rev-vdW-DF2 predicts that Al/Si(100)-p(2×2) (single adatom, clean surface with buckled dimers) (unreacted with the surface) (remark: the same calculation in r2SCAN+rVV10 missed its lab check) has an energy gain on adsorption of an isolated atom, E(slab) + E(free atom) − E(adatom/slab) of 2.94 eV. r2SCAN+rVV10 gives a single Cu adatom on α-cristobalite SiO2(101) with 4.9 NH2 per nm² (unreacted with the surface) (remark: this method missed its lab check; the surface is metastable, as it has a lower form) an energy gain on adsorption of an isolated atom, E(slab) + E(free atom) − E(adatom/slab) of 1.07 eV. RPBE gives a single palladium adatom on a bare TiN(100) surface (unreacted with the surface) (remark: the same calculation in r2SCAN+rVV10 missed its lab check) an energy gain on adsorption of an isolated atom, E(slab) + E(free atom) − E(adatom/slab) of 1.85 eV. r2SCAN+rVV10 predicts that a single Al adatom on bare α-Al2O3(0001) (unreacted with the surface) (remark: this method missed its lab check) has an energy gain on adsorption of an isolated atom, E(slab) + E(free atom) − E(adatom/slab) of 2.89 eV. rev-vdW-DF2 gives a single Sb atom adsorbed on the bare (-111) surface of monoclinic HfO2 (unreacted with the surface) (remark: the same calculation in r2SCAN+rVV10 missed its lab check) an energy gain on adsorption of an isolated atom, E(slab) + E(free atom) − E(adatom/slab) of 1.24 eV. r2SCAN+rVV10 gives a Rh adatom on Ru(0001) (unreacted with the surface) (remark: this method missed its lab check) an energy gain on adsorption of an isolated atom, E(slab) + E(free atom) − E(adatom/slab) of 4.91 eV.